First-principles data

tetragonal GeSc2Se2Te2 [I-4m2, No. 119] / PBE / electron band mass: 0.49 m_e